Calculated properties

| crystal | case | functional | remark | result |
|---|---|---|---|---|
| amorphous Ga-Zn oxide (Ga:Zn = 1:1) | O atom (bonded to 1 Ga and 2 Zn; 3.43 Å from the defect) at interstitial H (charge -1; as H on metal; nearest metals Ga at 1.6 Å, Ga at 2.2 Å, Ga at 3.0 Å, Zn at 3.1 Å and Zn at 3.3 Å) | HSE06 on r2SCAN geometries | such values missed their lab check; a learned potential made the glass; usually not the lowest form at this charge | ¹⁷O NMR quadrupolar coupling parameter C_Q 5.30 MHz |
| amorphous InGaZnO₄ quenched at 270 K/ps | O atom (bonded to 1 In and 2 Ga; 3.98 Å from the defect) at an O vacancy holding two H (charge +2; as one H on metal and a hydroxyl; the missing O was bonded to 2 In and 2 Ga; nearest metals Ga at 1.8 Å, In at 2.0 Å, Ga at 2.4 Å, In at 2.6 Å and In at 3.7 Å) | r²SCAN | such values missed their lab check; a learned potential made the glass | ¹⁷O NMR quadrupolar coupling parameter C_Q 5.58 MHz; EFG asymmetry parameter η 0.24 |
| amorphous In-Ga-Zn oxide (In:Ga:Zn = 1:2:1) | O atom (bonded to 1 In and 3 Ga; 3.30 Å from the defect) at an O vacancy (charge 0; the missing O was bonded to 1 In and 2 Ga; nearest metals In at 1.6 Å, Ga at 1.7 Å, Ga at 2.1 Å, Ga at 3.5 Å and Ga at 3.7 Å) | r²SCAN | such values missed their lab check; a learned potential made the glass | ¹⁷O NMR quadrupolar coupling parameter C_Q -2.53 MHz; EFG asymmetry parameter η 0.68 |
| non-crystalline In–Ga–Zn oxide with [In]:[Ga]:[Zn] = 3:1:2 | O atom (bonded to 3 Ga; 2.81 Å from the defect) at an O vacancy (charge 0; the missing O was bonded to 2 In and 1 Ga; nearest metals Ga at 1.5 Å, In at 1.8 Å, In at 2.5 Å, Ga at 3.4 Å and Zn at 3.5 Å) | HSE06 on r2SCAN geometries | such values missed their lab check; a learned potential made the glass | ¹⁷O NMR quadrupolar coupling parameter C_Q 6.48 MHz |
| non-crystalline In–Ga–Zn oxide with [In]:[Ga]:[Zn] = 2:2:1 | O atom (bonded to 1 In, 1 Ga and 2 Zn at 1.91 to 2.14 Å), melt-quench model no. 1, without defects | r2SCAN with semicore states | such values missed their lab check; a learned potential made the glass | ¹⁷O NMR quadrupolar coupling parameter C_Q 1.96 MHz |
| amorphous In-Ga-Zn oxide (In:Ga:Zn = 4:2:3) | O atom (bonded to 3 In and 1 Ga; 3.44 Å from the defect) at interstitial H (charge +1; as a hydroxyl; nearest metals In at 2.6 Å, In at 2.6 Å, In at 2.7 Å, Ga at 2.8 Å and In at 3.0 Å) | r²SCAN | such values missed their lab check; a learned potential made the glass | ¹⁷O NMR quadrupolar coupling parameter C_Q 2.33 MHz; EFG asymmetry parameter η 0.40 |
| non-crystalline In–Ga–Zn oxide with [In]:[Ga]:[Zn] = 10:1:1 | O atom (bonded to 2 In, 1 Ga and 1 Zn; 3.91 Å from the defect) at interstitial H (charge +1; as a hydroxyl; nearest metals In at 2.5 Å, In at 2.7 Å, Ga at 2.7 Å, In at 2.8 Å and In at 2.9 Å) | HSE06 on r2SCAN geometries | such values missed their lab check; a learned potential made the glass; includes a lasting rearrangement of the glass | ¹⁷O NMR quadrupolar coupling parameter C_Q 2.13 MHz |
| amorphous In-Ga-Zn oxide (In:Ga:Zn = 4:1:1) | O atom (bonded to 1 In, 2 Ga and 1 Zn; 3.55 Å from the defect) at an O vacancy (charge +2; the missing O was bonded to 2 In and 2 Zn; nearest metals In at 2.0 Å, Zn at 2.4 Å, In at 2.7 Å, Zn at 2.8 Å and In at 3.4 Å) | HSE06 on r2SCAN geometries | such values missed their lab check; a learned potential made the glass; includes a lasting rearrangement of the glass | ¹⁷O NMR quadrupolar coupling parameter C_Q 5.16 MHz |
| amorphous In-Ga-Zn oxide (In:Ga:Zn = 2:1:1) | O atom (bonded to 2 In and 1 Zn; 2.81 Å from the defect) at an O vacancy (charge +2; the missing O was bonded to 2 In and 1 Zn; nearest metals In at 2.2 Å, Zn at 2.4 Å, In at 2.4 Å, In at 3.1 Å and Zn at 3.2 Å) | LAK on r2SCAN geometries | such values missed their lab check; a learned potential made the glass | ¹⁷O NMR quadrupolar coupling parameter C_Q 2.81 MHz |
| non-crystalline In–Ga–Zn oxide with [In]:[Ga]:[Zn] = 1:1:4 | O atom (bonded to 2 In and 2 Zn at 1.97 to 2.34 Å), melt-quench model no. 4, without defects | r2SCAN with semicore states | such values missed their lab check; a learned potential made the glass; the sign means little, as η is near 1 | ¹⁷O NMR quadrupolar coupling parameter C_Q -2.48 MHz |
| Ga-Zn-O in the amorphous phase (Ga:Zn at. ratio 1:2) | O atom (bonded to 1 Ga and 3 Zn; to 3 Zn without the defect; 3.99 Å from the defect) at an O vacancy holding one H (charge -1; as H on metal; the missing O was bonded to 1 Ga and 3 Zn; nearest metals Zn at 1.5 Å, Zn at 1.6 Å, Zn at 1.8 Å, Zn at 2.0 Å and Zn at 3.3 Å) | LAK on r2SCAN geometries | such values missed their lab check; a learned potential made the glass; metals trap two of the electrons, and in HSE06 such forms are almost never as stable as charge +1 | ¹⁷O NMR quadrupolar coupling parameter C_Q 2.52 MHz |
| non-crystalline In–Ga–Zn oxide with [In]:[Ga]:[Zn] = 5:1:6 | O atom (bonded to 1 In and 3 Zn; 2.98 Å from the defect) at interstitial H (charge -1; as a hydroxyl; nearest metals Zn at 2.4 Å, Zn at 2.5 Å, In at 2.5 Å, Zn at 2.5 Å and In at 2.9 Å) | r²SCAN | such values missed their lab check; a learned potential made the glass; metals trap two of the electrons, and in HSE06 such forms are almost never as stable as charge +1; includes a lasting rearrangement of the glass | ¹⁷O NMR quadrupolar coupling parameter C_Q 2.17 MHz; EFG asymmetry parameter η 0.82 |
| non-crystalline In–Ga–Zn oxide with [In]:[Ga]:[Zn] = 1:4:1 | O atom (bonded to 1 In and 2 Ga at 1.85 to 2.14 Å), melt-quench model no. 1, without defects | HSE06 on r2SCAN geometries | such values missed their lab check; a learned potential made the glass | ¹⁷O NMR quadrupolar coupling parameter C_Q 5.95 MHz |
| In-Ga-O in the amorphous phase (In:Ga at. ratio 1:1) | O atom (bonded to 2 In and 1 Ga; 3.03 Å from the defect) at interstitial H (charge -1; as H on metal; nearest metals Ga at 1.7 Å, In at 2.0 Å, Ga at 2.7 Å, In at 3.3 Å and In at 3.3 Å) | HSE06 on r2SCAN geometries | such values missed their lab check; a learned potential made the glass; usually not the lowest form at this charge | ¹⁷O NMR quadrupolar coupling parameter C_Q 5.75 MHz |
| non-crystalline In–Ga–Zn oxide with [In]:[Ga]:[Zn] = 2:1:3 | O atom (bonded to 1 In, 1 Ga and 2 Zn at 1.89 to 2.20 Å), melt-quench model no. 1, without defects | HSE06 on r2SCAN geometries | such values missed their lab check; a learned potential made the glass; the sign means little, as η is near 1 | ¹⁷O NMR quadrupolar coupling parameter C_Q 1.30 MHz |
| non-crystalline In–Ga–Zn oxide with [In]:[Ga]:[Zn] = 1:3:2 | O atom (bonded to 2 In and 1 Ga; 2.89 Å from the defect) at interstitial H (charge -1; as a hydroxyl; nearest metals Zn at 2.3 Å, Ga at 2.4 Å, Ga at 2.4 Å, In at 2.8 Å and In at 3.2 Å) | LAK on r2SCAN geometries | such values missed their lab check; a learned potential made the glass; metals trap two of the electrons, and in HSE06 such forms are almost never as stable as charge +1; includes a lasting rearrangement of the glass | ¹⁷O NMR quadrupolar coupling parameter C_Q 5.27 MHz |